First-principles data

MACE-MPA-0 (machine-learned potential) run on Fe3Co4NiB4 (space group Amm2), Al-for-Co substitution (next to 4 B, 2 Co and 9 Fe), 1-in-12 replacement finished: energy of substitution = -0.3 eV
GGA-PBEsol run on CaCr2B6 (space group Immm), neutral N in an interstitial position, 27 atoms per supercell finished: DOS within ~0.4 eV of EF = 0.420 states/eV per atom
r²SCAN run on TaNb12Sb3 (space group Pmmm), Ti-for-Nb substitution (site 3 of 5), x_Ti = 4.17% finished: unit-cell parameter a = 5.278 Å, lattice parameter b = 5.285 Å, unit-cell edge length c = 10.55 Å, average of the 14 shortest interatomic distances from the doping site = 3.055 Å, ΔV/V (per-atom volumes) = -0.164 %
GGA-PBEsol run on Sr2CuPAs (space group Cmc2_1) finished: E_f = -0.8 eV atom⁻¹
vdW-DF-cx run on V2CAs2 (space group R-3m), nanosheet, 2-layer-thick film finished: WF = 5.2 eV
GGA-PBEsol run on Li2MnTeO6 (space group C2), (100) slab, thickness t = 4.7 Å finished: electron affinity = 4.9 eV
r²SCAN run on Au2CuZn4 (space group R-3m), neutral Zn monovacancy (13-fold site), 28 atoms per supercell finished: DOS within ~0.4 eV of EF = 0.259 states/eV per atom
AM05 run on InGa2 (space group Fd-3m), Pb-for-In substitution, 1-in-8 replacement (remark: doubtful: it includes the strain energy of another functional's geometry) finished: energy of substitution = 0.0 eV